## amorphous SiO2 surface with a coverage of 4.1 OH/nm², etch step (*O)2Si(OH)2 + H2O(g) → (*O)Si(OH)3 + *OH (H2O breaking the Si-O back bond, with a neighbouring group of the surface as the proton's relay; once the site has reacted with 1 H2O), reacting Si initially has O nearest neighbors at 1.62, 1.63, 1.63 and 1.64 Å and loses its bond to the one at 1.64 Å, 1.45 nm² cell
transition-state theory on RPBE//r²SCAN+rVV10 results
remark: r2SCAN+rVV10 missed its lab check on barriers; one patch of a glass that a learned potential made; one site of one small amorphous model; the surface is metastable, as it has a lower form
log10 of the rate of crossing the barrier in s⁻¹ (from the gas at 1 Torr, per free site, 250 °C): -14.9
log10 of the rate of crossing the barrier in s⁻¹ (from the gas at 1 Torr, per free site, 600 °C): -7.8
log10 of the rate constant of crossing the barrier in s⁻¹ (from the adsorbed state, 25 °C): -22.2
log10 of the rate constant of crossing the barrier in s⁻¹ (from the adsorbed state, 250 °C): -7.0
log10 of the rate constant of crossing the barrier in s⁻¹ (from the adsorbed state, 600 °C): 1.1

## Si(100)-(2×1), with one H on each dimer atom, etch step (*Si)2(*SiH)SiF + HF(g) → (*Si)(*SiH)SiF2 + *SiH (HF breaking the Si-Si back bond; biaxially strained by -2%), 1.14 nm² cell
transition-state theory on HSE06-D3(BJ)//r²SCAN+rVV10 results
remark: r2SCAN+rVV10 missed its lab check on barriers
log10 of the rate of crossing the barrier in s⁻¹ (from the gas at 1 Torr, per free site, 25 °C): -19.8
log10 of the rate of crossing the barrier in s⁻¹ (from the gas at 1 Torr, per free site, 250 °C): -10.0
log10 of the rate of crossing the barrier in s⁻¹ (from the gas at 1 Torr, per free site, 600 °C): -4.6
log10 of the rate constant of crossing the barrier in s⁻¹ (from the adsorbed state, 25 °C): -14.8
log10 of the rate constant of crossing the barrier in s⁻¹ (from the adsorbed state, 250 °C): -3.1
log10 of the rate constant of crossing the barrier in s⁻¹ (from the adsorbed state, 600 °C): 3.2